Computed values

gaseous RuMeF3⁻, quartet, anion of: trifluoro(methyl)ruthenium by ωB97X-D3(BJ) → Hirshfeld atomic charge of Ru 0.47 e, q_Hirshfeld(CH₃) -0.30 e, lowest Hirshfeld partial charge on any F atom -0.44 e, highest Hirshfeld charge on any F atom -0.37 e, Hirshfeld spin population on the Ru atom 2.56, CH3 spin population (Hirshfeld) 0.05